Calculated properties

[r2SCAN] hexagonal Ru in P63/mmc, No. 194, Rh substituting for Ru at the I2 intrinsic stacking fault on (0001) (remark: not checked against measurements): segregation energy at the site closest to the fault plane (negative = bound) = -0.162 eV
[r2SCAN (VASP)] hexagonal CSi in P63mc, No. 186, N substituting for C at the (0001) triple Shockley-type stacking fault, (5,3) in Zhdanov notation,, 4H stacking, Zhdanov indices ordered towards the Si face, total charge +1 e (remark: not checked against measurements; uncertain by about 0.01 eV from the potential step across the fault): segregation energy (on the site nearest the fault plane, negative if bound, from the bulk's hexagonal site, from the side of the polar fault on which the guest's energy is lower) = 0.238 eV, segregation energy (on the lowest site near the fault, negative if bound, from the bulk's hexagonal site, from the side of the polar fault on which the guest's energy is lower) = 0.091 eV